K3NiO2 [P41212] | r2SCAN shifted to the HSE06 gap | refractive index at 589 nm (across c): 1.80 | refractive index at 589 nm (along c): 1.72
C12H10B2N2O2 [P2_1/c, No. 14] | r2SCAN+rVV10 shifted to the HSE06 gap | refractive index at 589 nm (at 48° from a): 1.74 | refractive index at 589 nm (at 18° from c): 1.95 | refractive index at 589 nm (along b): 2.03
AuGeTeO6 [C2/c, No. 15] | r2SCAN shifted to the HSE06 gap | refractive index at 589 nm (along b): 2.26 | refractive index at 589 nm (at 42° from c): 2.31 | refractive index at 589 nm (at 45° from a): 3.98
BiAu2Rb4Sb [Amm2, No. 38] | r2SCAN+rVV10 shifted to the HSE06 gap | refractive index at 589 nm (along a): 3.94 | refractive index at 589 nm (along b): 3.03 | refractive index at 589 nm (along c): 4.21
LiPb2Br4Cl [C2/m] | r2SCAN+rVV10 shifted to the HSE06 gap | refractive index at 589 nm (at 4° from a): 2.35 | refractive index at 589 nm (nearly perpendicular to the ab plane): 2.36 | refractive index at 589 nm (along b): 2.40
C6H2O2Br4 [P2_1/c, No. 14] | r2SCAN+rVV10 shifted to the HSE06 gap | refractive index at 589 nm (along b): 1.89 | refractive index at 589 nm (at 7° from c): 1.94 | refractive index at 589 nm (nearly perpendicular to the bc plane): 2.04
Nb3O7F [Cmmm, No. 65] | r2SCAN shifted to the HSE06 gap | refractive index at 589 nm (along a): 2.24 | refractive index at 589 nm (along b): 2.24 | refractive index at 589 nm (along c): 2.79
RbLi2O3H3 [P2_1/m, No. 11] | r2SCAN shifted to the HSE06 gap | refractive index at 589 nm (along b): 1.54 | refractive index at 589 nm (perpendicular to the ab plane): 1.56 | refractive index at 589 nm (along a): 1.57
C28H40NiO2P2 [P-1, No. 2] | r2SCAN+rVV10 shifted to the HSE06 gap | refractive index at 589 nm (at 46° from a): 1.60 | refractive index at 589 nm (at 30° from b): 1.81 | refractive index at 589 nm (at 17° from c): 1.86
PuNpCs2Se4 [P2/m, No. 10] | r2SCAN+rVV10 shifted to the HSE06 gap | refractive index at 589 nm (nearly perpendicular to the bc plane): 2.24 | refractive index at 589 nm (at 3° from c): 2.35 | refractive index at 589 nm (along b): 2.71
K3HoSi3O9 [Pmn21] | r2SCAN shifted to the HSE06 gap | refractive index at 589 nm (along a): 1.57 | refractive index at 589 nm (along b): 1.58 | refractive index at 589 nm (along c): 1.57
La2H2ICl3 [P3m1, No. 156] | r2SCAN+rVV10 shifted to the HSE06 gap | refractive index at 589 nm (across c): 2.11 | refractive index at 589 nm (along c): 2.00